Si vacancy with added 4 H near the interface of SiO2 on the polar faces of 4H-SiC, interface 1 (SiO2 on the silicon face, (0001), of 4H-SiC), 0.7 Å into the 4H-SiC by hybrid DFT (HSE06) (remark: one site in one model; the defect moves or rebonds away from this site; its depth differs with its charge) -> net spin moment (charge state +3) 1 μB, largest Hirshfeld spin of one atom, on C (charge state +3) 0.51 μB
interstitial H near the interface of Al2O3 on In-terminated InP(001), 9.1 Å into the InP from interface 1, the upper cation-terminated (001) face of InP against Al2O3, bonded to 1 P at charge +1, bonded to 1 In at charge -1 by hybrid DFT (HSE06) (remark: one site in one model) -> net spin moment (charge state 0) 1 μB, length of the H atom's shortest bond, to P (charge state 0) 1.455 Å, intrinsic atomic orbital (IAO) charge of the H atom (charge state 0) -0.01 e, largest Hirshfeld spin of one atom, on In (charge state 0) 0.34 μB
Au on Si's site with added H near the HfO2/SiO2/Si0.75Ge0.25(001) interface, with Si0.75Ge0.25 strained to Si, Si0.75Ge0.25 side, 3.0 Å from interface 1, i.e. the upper (001) face of Si0.75Ge0.25 meeting SiO2 by hybrid DFT (HSE06) (remark: one site in one model) -> net spin moment (charge state -1) 1 μB, largest Hirshfeld spin of one atom, on Si (charge state -1) 0.21 μB
C_O-H complex near the a-HfO2/a-InGaZnO4 interface, 1.0 Å from interface 2 on the amorphous InGaZnO4 side by hybrid DFT (HSE06) (remark: one site in one model) -> net spin moment (charge state +1) 0.00 μB
W_Hf point defect close to the interface of amorphous HfO2 on amorphous SiO2, site in the amorphous HfO2 film, 0.3 Å off interface 2, CN = 7 (O) by hybrid DFT (HSE06) (remark: one site in one model) -> net spin moment (charge state +1) 1 μB, length of the W atom's shortest bond, to O (charge state +1) 1.804 Å, intrinsic atomic orbital (IAO) charge of the W atom (charge state +1) 1.87 e, largest Hirshfeld spin of one atom, on W (charge state +1) 0.77 μB
In_Si in free-standing monolayer WSi2N4 by hybrid DFT (HSE06) (remark: such sites, shapes and spins missed their lab check) -> net spin moment (charge -1) 0.0 μB, distance from the In atom to its nearest neighbour, N (charge -1) 2.02 Å, Bader charge of the In atom (charge -1) 1.67 e, net spin moment (charge -2) 1 μB, distance from the In atom to its nearest neighbour, N (charge -2) 2.13 Å, Bader charge of the In atom (charge -2) 1.16 e
vacant O site near the interface between SiO2 and relaxed Si0.25Ge0.75(001), site in the amorphous SiO2 film, 0.5 Å off interface 2, CN = 2 (Si) by hybrid DFT (HSE06) (remark: one site in one model) -> net spin moment (charge state 0) 0.00 μB, shortest distance across the vacancy, Si-Si (charge state 0) 2.41 Å
one Cl atom on free-standing graphene with a six-atom hole (one ring), where it lands by RPBE-D3(0) on r2SCAN+rVV10 geometries -> net spin moment 1 μB, size of the largest atomic moment that opposes the main one (in its PAW sphere) 0.51 μB, size of the largest atomic moment (in its PAW sphere) 0.52 μB
W on Ga's site with added H near the interface of amorphous Al2O3 on β-Ga2O3(-201), depth 7.0 Å in β-Ga2O3 (from interface 1) by hybrid DFT (HSE06) (remark: one site in one model; the passivant doesn't stay bonded at the defect; its depth differs with its charge) -> net spin moment (charge state +4) 0.00 μB
an N vacancy with added 2 H near the interface of Al2O3 on Al0.25Ga0.75N(0001), 1.5 Å into the Al0.25Ga0.75N from interface 1, the Ga face, (0001), of Al0.25Ga0.75N against Al2O3 by hybrid DFT (HSE06) (remark: one site in one model) -> net spin moment (charge state +1) 0.00 μB
free-standing 2H-MoTe2 monolayer with Ag at the Mo site by hybrid DFT (HSE06) (remark: the spin is unsure; may be a broken-symmetry spin state; such sites, shapes and spins missed their lab check) -> net spin moment (charge -1) 4 μB, net spin moment (charge -2) 3 μB
V_O + H near the interface of a-Hf0.5Zr0.5O2 on a-SiO2, 0.3 Å from interface 1 on the amorphous Hf0.5Zr0.5O2 side by hybrid DFT (HSE06) (remark: one site in one model; the passivant doesn't stay bonded at the defect) -> net spin moment (charge state +2) 1 μB, length of the H atom's shortest bond, to O (charge state +2) 0.969 Å, intrinsic atomic orbital (IAO) charge of the H atom (charge state +2) 0.40 e, largest Hirshfeld spin of one atom, on Hf (charge state +2) 0.34 μB
Sb substituting for Se in free-standing monolayer 1T-SnSe2 by hybrid DFT (HSE06) (remark: a carrier spreads over the cell; such sites, shapes and spins missed their lab check) -> net spin moment (charge 0) 1 μB, distance from the Sb atom to its nearest neighbour, Se (charge 0) 2.58 Å, height of the Sb atom above the sheet's outer atomic plane (charge 0) 0.35 Å, Bader charge of the Sb atom (charge 0) 0.58 e
an As vacancy with added 2 H near the interface of Al2O3 on Ga-terminated GaAs(001), 1.7 Å into the GaAs from interface 1, the upper cation-terminated (001) face of GaAs against Al2O3 by hybrid DFT (HSE06) (remark: one site in one model) -> net spin moment (charge state -1) 0.00 μB
N_O-H complex near the a-Al2O3/a-InGaZnO4 interface, 2.7 Å from interface 1 on the amorphous Al2O3 side by hybrid DFT (HSE06) (remark: one site in one model; the passivant doesn't stay bonded at the defect) -> net spin moment (charge state +2) 0.00 μB
an O vacancy with added H near the interface of amorphous SiO2 on amorphous InGaZnO4, 1.5 Å into the amorphous SiO2 from interface 2 by hybrid DFT (HSE06) (remark: one site in one model) -> net spin moment (charge state +1) 0.00 μB, length of the H atom's shortest bond, to Si (charge state +1) 1.465 Å, intrinsic atomic orbital (IAO) charge of the H atom (charge state +1) -0.16 e
interstitial O near the a-Al2O3/a-In3GaZn2O8 interface, 3.6 Å into the amorphous Al2O3 from interface 1, bonded to 1 Al + 1 In + 1 O at charge +1, bonded to 3 Al at charge -2 by hybrid DFT (HSE06) (remark: one site in one model) -> net spin moment (charge state -2) 0.00 μB, length of the O atom's shortest bond, to Al (charge state -2) 1.762 Å, intrinsic atomic orbital (IAO) charge of the O atom (charge state -2) -0.88 e
one B atom on suspended single-layer 1H-MoS2 with one upper-face S replaced by O, at the saddle point for passage through the sheet by RPBE-D3(0) on r2SCAN+rVV10 geometries (remark: bonds of the sheet break open) -> net spin moment 1 μB
oxygen vacancy (V_O) in the vicinity of the Al2O3/Ge(001) interface, interface 2 (lower Ge (001) face vs. Al2O3), 0.6 Å into a-Al2O3, site with bonds to 1 Al and 2 Ge by hybrid DFT (HSE06) (remark: one site in one model) -> net spin moment (charge state 0) 0.00 μB, shortest distance across the vacancy, Ge-Ge (charge state 0) 2.62 Å
V_O defect in the interface region of a-Y2O3 on a-SiO2, layer: amorphous Y2O3, distance from interface 1: 0.7 Å, bonded atoms: 1 Si + 3 Y by hybrid DFT (HSE06) (remark: one site in one model) -> net spin moment (charge state 0) 0.00 μB, shortest distance across the vacancy, Si-Y (charge state 0) 2.88 Å
arsenic vacancy with an added hydrogen atom near the interface of Al2O3 deposited on cation-terminated In0.5Ga0.5As(001), depth 7.9 Å in In0.5Ga0.5As from interface 1, upper cation-terminated In0.5Ga0.5As(001)/Al2O3 interface by hybrid DFT (HSE06) (remark: one site in one model) -> net spin moment (charge state 0) 0.00 μB, length of the H atom's shortest bond, to Ga (charge state 0) 1.571 Å, intrinsic atomic orbital (IAO) charge of the H atom (charge state 0) -0.13 e
V_O defect in the vicinity of the interface between a-Al2O3 and the (11-20) surface of ZnO, 5.5 Å from interface 1 on the ZnO side, site with 4 Zn neighbors by hybrid DFT (HSE06) (remark: one site in one model) -> net spin moment (charge state +2) 0.00 μB, shortest distance across the vacancy, Zn-Zn (charge state +2) 3.90 Å
an O vacancy with 2 N in place of 2 O beside it near the interface of amorphous HfO2 on monolayer WS2, 1.1 Å into the amorphous HfO2 from interface 1 by HSE06+D3(BJ) (remark: one site in one model; involves a charge at which two N have bonded as N2 or its anion) -> net spin moment (charge state +3) 1 μB, largest Hirshfeld spin of one atom, on N (charge state +3) 0.44 μB
V_O defect in the interface region of a-HfO2 on a-Al2O3, layer: amorphous Al2O3, distance from interface 1: 0.1 Å, bonded atoms: 1 Al + 2 Hf by hybrid DFT (HSE06) (remark: one site in one model; the defect moves or rebonds away from this site) -> net spin moment (charge state +2) 0.00 μB, shortest distance across the vacancy, Hf-Hf (charge state +2) 3.18 Å
interstitial H near the interface of ZrO2/SiO2 on Si(001), 2.7 Å into the amorphous SiO2 from interface 3, the second interface of SiO2 with ZrO2, bonded to 1 O at charge +1, bonded to 1 Si at charge -1 by hybrid DFT (HSE06) (remark: one site in one model) -> net spin moment (charge state -1) 0.00 μB, length of the H atom's shortest bond, to Si (charge state -1) 1.462 Å, intrinsic atomic orbital (IAO) charge of the H atom (charge state -1) -0.16 e
O vacancy with added 2 H near the interface of SiO2 on Si(001) (model 3), 1.8 Å from interface 1 on the amorphous SiO2 side by hybrid DFT (HSE06) (remark: one site in one model; the passivant doesn't stay bonded at the defect) -> net spin moment (charge state +1) 1 μB, largest Hirshfeld spin of one atom, on Si (charge state +1) 0.45 μB
Ga_Hf point defect close to the interface of amorphous HfO2 on amorphous InGa3Zn2O8, site in the amorphous HfO2 film, 5.8 Å off interface 2, CN = 7 (O) by hybrid DFT (HSE06) (remark: one site in one model) -> net spin moment (charge state -1) 0.00 μB, length of the Ga atom's shortest bond, to O (charge state -1) 1.890 Å, intrinsic atomic orbital (IAO) charge of the Ga atom (charge state -1) 1.04 e
interstitial H near the amorphous SiO2/β-Ga2O3(010) interface, on the a-SiO2 side, 1.6 Å from interface 2, bonds: 1 O at charge +1, 1 Ga at charge -1 by hybrid DFT (HSE06) (remark: one site in one model; the H stays a proton, with its electrons on the stack's own atoms) -> net spin moment (charge state 0) 1 μB, length of the H atom's shortest bond, to O (charge state 0) 0.984 Å, intrinsic atomic orbital (IAO) charge of the H atom (charge state 0) 0.40 e, largest Hirshfeld spin of one atom, on Ga (charge state 0) 0.38 μB
N vacancy near the interface of SiO2 on Si3N4 (model 2), site in the amorphous Si3N4 film, 2.2 Å off interface 2, CN = 3 (Si) by hybrid DFT (HSE06) (remark: one site in one model; the defect moves or rebonds away from this site) -> net spin moment (charge state -3) 0.00 μB, shortest distance across the vacancy, Si-Si (charge state -3) 2.29 Å
adsorbed F atom on suspended monolayer WSe2 (2H phase) under 2% biaxial compression by hybrid DFT (HSE06) (remark: such sites, shapes and spins missed their lab check) -> net spin moment (charge +1) 0.0 μB, distance from the F atom to its nearest neighbour, Se (charge +1) 1.75 Å, height of the F atom above the sheet's outer atomic plane (charge +1) 1.51 Å, Bader charge of the F atom (charge +1) -0.60 e, net spin moment (charge 0) 1 μB, distance from the F atom to its nearest neighbour, Se (charge 0) 2.00 Å
Si dangling bond (backed by three C) with added SH near the interface of Al2O3 on 4H-SiC(0001), interface 1 (Al2O3 on the silicon face, (0001), of 4H-SiC), 0.9 Å into the 4H-SiC by hybrid DFT (HSE06) (remark: one site in one model; the passivant also bonds to other atoms; the passivant doesn't stay bonded at the defect; the defect moves or rebonds away from this site; its depth differs with its charge) -> net spin moment (charge state +1) 1 μB, largest Hirshfeld spin of one atom, on S (charge state +1) 0.54 μB
Si-for-Ga substitution at a Ga dangling bond with three N back-bonds near the interface of Si3N4 on polar Al0.25Ga0.75N surfaces, 0.6 Å deep in Al0.25Ga0.75N, measured from interface 1, its cation face (0001) adjoining Si3N4 by hybrid DFT (HSE06) (remark: one site in one model) -> net spin moment (charge state +1) 1 μB, length of the Si atom's shortest bond, to N (charge state +1) 1.777 Å, intrinsic atomic orbital (IAO) charge of the Si atom (charge state +1) 1.08 e, largest Hirshfeld spin of one atom, on Si (charge state +1) 0.55 μB